When non-polar orthorhombic (Pbcn) ZrO2 with S on 6.25% of the anion sites (Zr32O60S4 periodic cell, no epitaxial constraint, relaxed lattice) is calculated with r2SCAN+rVV10, the effective coordination number around Zr is 5.5, the mean bond distance of Zr to its bonded neighbours is 2.109 Å, the effective coordination number around O is 2.9, the mean bond distance of O to its bonded neighbours is 2.105 Å, the effective coordination number around S is 3.9 and the mean bond distance of S to its bonded neighbours is 2.572 Å.